DFT results

Calculations on C₅H₁₂N₂S (P2₁/c, #14) (at a pressure of 0.5 GPa) with r2SCAN+D3(BJ) (remark: without LO-TO splitting) yield a highest optical phonon frequency at Γ of 3360 cm⁻¹.
With PBEsol, we obtain for RhCoHgAl (F4̄3m, #216) (remark: without LO-TO splitting) a highest optical phonon frequency at Γ of 245 cm⁻¹.
With MACE-MPA-0 (machine-learned potential), we obtain for CaLaSn₄ (F4̄3m, #216) (remark: without LO-TO splitting) a highest optical phonon frequency at Γ of 134 cm⁻¹.
Calculations on RbLiSe (P4/nmm) (+2.4% uniaxial strain along [100]) with PBEsol (remark: without LO-TO splitting) yield a highest optical phonon frequency at Γ of 352 cm⁻¹.
With GAM, we obtain for NaTl₂TaSe₄ (I4̄2m, #121) (remark: without LO-TO splitting) a highest optical phonon frequency at Γ of 255 cm⁻¹.
Calculations on ZrW₂CrC₄ (R3m, #160) with MACE-MPA-0 (machine-learned potential) (remark: without LO-TO splitting) yield a highest optical phonon frequency at Γ of 578 cm⁻¹.
With PBEsol, we obtain for WMoRuNi (Pmm2, #25) (remark: without LO-TO splitting) a highest optical phonon frequency at Γ of 244 cm⁻¹.
With SevenNet-l3i5 (machine-learned potential), we obtain for Pt₇Ag₄ (C2/m, #12) (remark: without LO-TO splitting) a highest optical phonon frequency at Γ of 169 cm⁻¹.
With PBEsol, we obtain for Na₂GeMoN₄ (I4̄, #82) (remark: without LO-TO splitting) a highest optical phonon frequency at Γ of 959 cm⁻¹.
Calculations on Ni3AuCu2Sb2 (Amm2) with MACE-MPA-0 (machine-learned potential) (remark: without LO-TO splitting) yield a highest optical phonon frequency at Γ of 181 cm⁻¹.
Calculations on Hf3GeN (Cmcm) with PET-MAD-S 1.6 (machine-learned potential) (remark: without LO-TO splitting) yield a highest optical phonon frequency at Γ of 567 cm⁻¹.
With PET-OMat-S (machine-learned potential), we obtain for VCr₅RhNi (Pmm2, #25) (remark: without LO-TO splitting) a highest optical phonon frequency at Γ of 294 cm⁻¹.
With r2SCAN+D3(BJ), we obtain for C₄H₅N₃O₂ (P1, #1) (at a pressure of 3 GPa) (remark: without LO-TO splitting) a highest optical phonon frequency at Γ of 3261 cm⁻¹.
With SevenNet-l3i5 (machine-learned potential), we obtain for ordered Hf₀.₅Ti₀.₅NiSi (Amm2, #38) (remark: doubtful: it relaxed to a cell whose proportions differ from the given one's by over 8%; without LO-TO splitting) a highest optical phonon frequency at Γ of 347 cm⁻¹.
Calculations on Zr₂Rh₄CoNi (Cmmm, #65) with MACE-MPA-0 (machine-learned potential) (remark: without LO-TO splitting) yield a highest optical phonon frequency at Γ of 209 cm⁻¹.
Calculations on RbNiO₆I (P312, #149) with PET-OMAD-S (machine-learned potential) (remark: without LO-TO splitting) yield a highest optical phonon frequency at Γ of 662 cm⁻¹.
Calculations on AgH₄C₂N₃Te₂ (P2₁/c, #14) with r2SCAN+D3(BJ) (remark: without LO-TO splitting) yield a highest optical phonon frequency at Γ of 3558 cm⁻¹.
Calculations on NaLiInSbS4 (P2/m) with PET-OMAD-S (machine-learned potential) (remark: without LO-TO splitting) yield a highest optical phonon frequency at Γ of 277 cm⁻¹.
With PET-OMAD-S (machine-learned potential), we obtain for WTiSn₂Se₈ (C2/m, #12) (remark: without LO-TO splitting) a highest optical phonon frequency at Γ of 263 cm⁻¹.
With EAM (force field), we obtain for PdCo2Pt5Ni2 (P2/m) (remark: without LO-TO splitting) a highest optical phonon frequency at Γ of 238 cm⁻¹.
With SevenNet-0 (machine-learned potential), we obtain for Rh₅Co (Cmmm, #65) (remark: without LO-TO splitting) a highest optical phonon frequency at Γ of 206 cm⁻¹.
Calculations on Mn₂Ni₃Ge (P6₃/mmc, #194) with PBEsol (remark: without LO-TO splitting) yield a highest optical phonon frequency at Γ of 417 cm⁻¹.
With PBEsol+D3(BJ), we obtain for CsAuBr₂I (I4/mmm, #139) (remark: doubtful: this method may have relaxed the cell to another structure than the given one; without LO-TO splitting) a highest optical phonon frequency at Γ of 186 cm⁻¹.
With HSE06, we obtain for Y₂NiZn (P4/mmm, #123) (remark: without LO-TO splitting) a highest optical phonon frequency at Γ of 173 cm⁻¹.
Calculations on AlB3N2As2 (Pmm2) with PET-MAD-S 1.6+D3(BJ) (machine-learned potential) (remark: without LO-TO splitting) yield a highest optical phonon frequency at Γ of 1145 cm⁻¹.
Calculations on ordered Mg₀.₂₅Hg₀.₇₅Se₀.₂₅Te₀.₇₅ (P3m1, #156) with PET-MAD-S 1.6 (machine-learned potential) (remark: without LO-TO splitting) yield a highest optical phonon frequency at Γ of 263 cm⁻¹.
Calculations on CdHgZn₄Te₆ (P3m1, #156) with Stillinger-Weber (force field) (remark: without LO-TO splitting) yield a highest optical phonon frequency at Γ of 273 cm⁻¹.
With HSE06, we obtain for LaCuGe (P6̄m2, #187) (remark: without LO-TO splitting) a highest optical phonon frequency at Γ of 210 cm⁻¹.
With rVV10, we obtain for C₂₈Cl₁₄O₆ (P2₁/c, #14) (remark: without LO-TO splitting) a highest optical phonon frequency at Γ of 1740 cm⁻¹.
Calculations on RaPdCl6 (R-3m) with BEEF-vdW (remark: without LO-TO splitting) yield a highest optical phonon frequency at Γ of 288 cm⁻¹.
Calculations on LiGaC₄N₄ (P4̄3m, #215) with HSE06 (remark: without LO-TO splitting) yield a highest optical phonon frequency at Γ of 2374 cm⁻¹.
Calculations on silicon pyrophosphate (P6₃/m, #176) ((0001) biaxial strain, ε∥ = +2%, ε⊥ = 0) with PBEsol (remark: without LO-TO splitting) yield a highest optical phonon frequency at Γ of 1238 cm⁻¹. As measured, unstrained SiP2O7 (cubic, Pa-3) has a highest zone-centre phonon of 1234 cm⁻¹ (polycrystal, Ag mode, Raman spectroscopy).